DFT results

Task: estimate the HSE06 result for O on C's site in C (Fd-3m) (charge -1, spin 1/2, about Cs symmetry, nucleus: O with 2 C at 1.39 Å, part of the defect, 2.03 Å from the atom with the most spin).
Answer: net p spin on the atom (in its PAW sphere) 0.077 electrons